| Compound | System | Functional | Remark | IR intensity per cell with the field normal to the surface [km/mol] |
|---|---|---|---|---|
| α-cristobalite SiO2(101) with 4.9 single silanols per nm² | band of the O-H stretch of OH bonded to Si (2 modes per cell) at the reacting site before the step O-SiMe3* + [AlMe2(OiPr)]2 → O-Al2Me3(OiPr)2* + SiMe4 (earlier: SiMe3(NMe2) binds at O-H and loses NMe2 as HNMe2), 1.6 nm² cell | DFT (PBEsol) | not checked against measurements | 35 |